Calculated properties

Crystal, Symmetry, System, Method, Work function Φ [eV]
HfPdAu2, Pmmn, "(001) surface, 10.0 Å film", r²SCAN, 4.55